Computed values

Formula, Space group, Theory, Result
Ti₅NbC₃, #12, r2SCAN, work of adhesion to GaN(10−10) by r2SCAN 3.07 J/m²; wetting ratio with GaN(10−10) by r2SCAN 0.51
rock-salt TiN, Fm-3m, r2SCAN, work of adhesion to GaN(10−10) by r2SCAN 1.36 J/m²